Computed values

[r²SCAN+rVV10] Pb₂SnSe₃ (space group P3̄m1), (112̄0) surface, t_film = 4.3 Å: surface energy σ = 0.31 J m⁻²
[PBEsol] OsO₂ (space group P4₂/mnm), (001) surface, t_film = 9.6 Å: surface energy σ = 2.28 J m⁻²
[PET-OMAD-S (machine-learned potential)] wurtzite AlP (space group P6₃mc), (101̄0) surface, t_film = 10.0 Å: surface energy σ = 0.89 J m⁻²
[PET-OMat-S (machine-learned potential)] corundum-type V₂O₃ (space group R3̄c), (0001) surface, t_film = 4.8 Å: surface energy σ = 1.31 J m⁻²
[MS2] NiAs-type VP, (101̄0) surface, t_film = 8.1 Å (remark: doubtful: it includes the strain energy of another functional's geometry): surface energy σ = 1.51 J m⁻²
[MACE-MPA-0+D3(BJ) (machine-learned potential)] chalcopyrite LiInTe₂, (110) surface, t_film = 11.5 Å: surface energy σ = 0.44 J m⁻²
[SevenNet-l3i5 (machine-learned potential)] MgCdZn₂O₄ (space group P3m1), (112̄0) surface, t_film = 8.2 Å: surface energy σ = 0.82 J m⁻²
[LDA] InGaNAs (space group P3m1), (112̄0) surface, t_film = 5.3 Å: surface energy σ = 0.29 J m⁻²
[LDA] Ga₂AlNAs₂ (space group I4̄m2), (100) surface, t_film = 5.6 Å (remark: doubtful: it includes the strain energy of another functional's geometry): surface energy σ = 0.99 J m⁻²
[PBE] Sc₂InN₃ (space group I4/mmm), (110) surface, t_film = 4.5 Å: surface energy σ = 1.02 J m⁻²
[PBE] HfTiSi2 (space group Pmc21), (010) surface, 15.4 Å film: surface energy σ = 2.34 J m⁻²
[r2SCAN] Ti₂Cu (space group I4/mmm), (001) surface, t_film = 15.9 Å: surface energy σ = 2.81 J m⁻²